First-principles data

## a-In-Ga-Zn-O (In:Ga:Zn = 5:1:3) containing an H_i defect, charge -1, H bonded to an O whose In neighbours lie at 2.10 and 2.23 Å, next O at 2.39 Å from the H
DFT-r2SCAN results
remark: a learned potential made the glass; this method's wavenumbers just missed their lab check
harmonic O-H stretch wavenumber: 3673 cm-1
O-H bond length: 0.969 Å
Bader charge of H: 0.55 e

## CHOH adsorbed on Mo(111)
rev-vdW-DF2 results
remark: this method missed its lab check
formation energy (against CH4(g), H2O(g) and H2(g)): 1.04 eV

## theta-Al2O3 (C2/m), Ge migration by the vacancy mechanism, path: the lowest for long-range travel along one line, on Al's site, paired with a vacancy of Al, charge -2
DFT-PBEsol results
remark: not checked against measurements
lowest principal value of the saddle's elastic dipole less the ground state's orientation average (positive if it expands the crystal): -9.2 eV
middle principal value of the saddle's elastic dipole less the ground state's orientation average (positive if it expands the crystal): -4.1 eV
highest principal value of the saddle's elastic dipole less the ground state's orientation average (positive if it expands the crystal): 5.8 eV

## GaAs (F4̄3m, no. 216), Mg substituting for Ga at the As core of a 90° Shockley partial, Burgers vector 1/6⟨112⟩, line along ⟨110⟩, glide plane (111), core structure: glide set, with the double-period reconstruction, one defect per 16.0 Å of line
DFT-r2SCAN results
distance from Mg to its nearest atom (at the core, charge -1): 2.56 Å
Löwdin charge of Mg (at the core, charge -1): 1.43 e
distance of its best site from the core's centre (charge -1): 0.8 Å
excess Voronoi volume of its best site in the clean core (charge -1): 3.0 %

## low-density non-crystalline InGaZnO₄ (mass density 5.24 g/cm³), In atom (bonded to 4 O; to 5 O without the defect; 2.10 Å from the defect) at an O vacancy holding one H (charge +1; as H on metal; the missing O was bonded to 1 In, 1 Ga and 1 Zn; nearest metals In at 2.1 Å, Zn at 2.4 Å, Ga at 3.3 Å, In at 3.5 Å and Zn at 3.7 Å)
HSE06 on r2SCAN geometries results
remark: such values missed their lab check, which had only other elements; a learned potential made the glass; includes a lasting rearrangement of the glass
quadrupole coupling C_Q of ¹¹⁵In: -274 MHz

## adsorbed CH₃CHOH on W(110)
r2SCAN+rVV10//rev-vdW-DF2 results
remark: the same calculation in rev-vdW-DF2 missed its lab check
formation energy (against CH4(g), H2O(g) and H2(g)): 0.89 eV

## charge-compensated Al/Ce co-doped polar orthorhombic HfO₂ (Pca2_1) with Al on 12.5% and Ce on 6.25% of cation sites and vacancies on 3.12% of O sites, zero stress, one Hf₂₆Al₄Ce₂O₆₂ special quasirandom structure (SQS)
DFT-PBEsol results
remark: not checked against measurements
lattice constant a: 5.233 Å
lattice constant b: 4.978 Å
lattice constant c: 5.049 Å

## NH₂- and H-covered AlN(101̄0), each outermost Al bearing one NH₂ and each outermost N one H, reaction N-H* + N-Hf(NH2)3* → (N)2Hf(NH2)2* + NH3 (condensation; following N-H* + HfCl4 → N-HfCl3* + HCl and then N-HfCl3* + NH3 → N-HfCl2(NH2)* + HCl and then N-HfCl2(NH2)* + NH3 → N-HfCl(NH2)2* + HCl and then N-HfCl(NH2)2* + NH3 → N-Hf(NH2)3* + HCl; the grafted Hf is bonded to one NH and one NH2 of the surface), 0.93 nm² surface cell
r2SCAN+rVV10 results
Bader charge of the reacting H atom at the transition state: 0.49 e
Bader charge of the reacting Hf atom at the transition state: 2.53 e

## GeH₃⁻ formation from Si(GeH₃)F₃ by gas-phase DEA with loss of neutral SiF₃
PBE0-D3(BJ)//ωB97X-D3(BJ) results
remark: not checked against measurements
thermochemical threshold energy at 0 K: 1.73 eV

## interstitial H near the interface of HfO2/SiO2 on Si0.75Ge0.25(001) strained to Si, 6.6 Å into the Si0.75Ge0.25 from interface 4, the lower (001) face of Si0.75Ge0.25 against SiO2, bonded to 2 Si at charge +1, bonded to 1 Si at charge -1
DFT-HSE06 results
remark: one site in one model; a metastable level; this method missed its lab check
vertical level above valence band of Si0.75Ge0.25 (charge +1 to 0): 0.73 eV
relaxation energy after the vertical transition (charge +1 to 0): 0.09 eV
vertical level above valence band of Si0.75Ge0.25 (charge 0 to +1): 0.55 eV
relaxation energy after the vertical transition (charge 0 to +1): 0.09 eV
mass-weighted displacement ΔQ between the charge states (+1/0): 1.3 amu^½ Å

## amorphous ternary oxide containing gallium and zinc in a mole ratio of 5 to 1, O atom (bonded to 3 Ga; 2.40 Å from the defect) at interstitial H (charge -1; as H on metal; nearest metals Ga at 1.5 Å, Ga at 2.0 Å, Ga at 3.2 Å, Zn at 3.3 Å and Ga at 3.6 Å)
LAK on r2SCAN geometries results
remark: such values missed their lab check; a learned potential made the glass; usually not the lowest form at this charge; includes a lasting rearrangement of the glass
quadrupole coupling C_Q of ¹⁷O: 5.60 MHz

## second transition state in the aqueous cleavage of the Si-Si bond of Si(GeH3)2(OH)-SiH3 (a cluster model of SiGe) by water, 3 further explicit waters, in pure water, direct path with no adduct; at this point: H transfer
ωB97M-V/SMD//B3LYP-D4 results
intrinsic atomic orbital charge on the central Si: 1.13 e
intrinsic atomic orbital charge on the leaving Si: -0.07 e

## amorphous SiO2 with 4.1 OH per nm², reaction O-H* + HfCp(NMe2)3 → O-Hf(C5H5)(NMe2)2* + HNMe2 (HfCp(NMe2)3 = (cyclopentadienyl)tris(dimethylamido)hafnium) at a full inhibitor layer of 1,3-dimethylimidazol-2-ylidene (bound by IMe + H* → C5H9N2*; 0.7 per nm²), 1.45 nm² cell, gas at 10 Pa
transition-state theory on optB88-vdW//r2SCAN+rVV10 results
remark: not checked against measurements; an unconfirmed saddle; one patch of a glass that a learned potential made; the slab has a lower form; with estimated vibrations
log10 of the reverse rate constant in s⁻¹ (250 °C): 5.4
log10 of the reaction probability per collision (250 °C): 0.0

## aqueous cleavage of the Si-B bond of SiH2(OH)-BH3⁻ (a cluster model of boron-doped silicon) by HF2⁻, 3 additional explicit water molecules, 1 M etchant, direct pathway without adduct formation
ωB97M-V/SMD//B3LYP-D4 results
remark: this method missed its lab check; continuum solvation is poor at so high a charge
electronic energy of the reactant complex relative to the separated reactants: -34.4 kJ/mol
electronic energy of the first transition state relative to the separated reactants (H transfer): 56.6 kJ/mol
electronic energy of the intermediate relative to the separated reactants (with the bond whole): -14.5 kJ/mol
electronic energy of the second transition state relative to the separated reactants (Si-F forms and Si-B breaks): -1.4 kJ/mol
electronic energy of the product complex relative to the separated reactants: -163.9 kJ/mol

## Cu₂O(100) surface bearing 5.6 bridging OH groups per nm², representing the native oxide of copper, reaction O-H* + MoO2Br2 → O-MoO2Br* + HBr, 1.43 nm² slab cell, gas phase at 10 Pa
transition-state theory on HSE06-D3(BJ)//r2SCAN+rVV10 results
remark: r2SCAN+rVV10 missed its lab check on sticking probabilities; an electron probably moves on adsorption; the path was followed in a higher electronic state
Arrhenius activation energy of the reaction from the adsorbed state (250 °C): 0.65 eV
log10 of the rate constant of the reaction from the adsorbed state in s⁻¹ (250 °C): 6.7

## w-Al₀.₇₅Sc₀.₂₅N:(Ca,O) with Ca substituting 2.08% of cations and O substituting 2.08% of anions, zero stress, one Al₃₅Sc₁₂CaN₄₇O special quasirandom structure (SQS)
r2SCAN+rVV10 results
effective coordination number of N: 3.8
mean bond length of N: 1.932 Å
effective coordination number of O: 3.2
mean bond length of O: 1.962 Å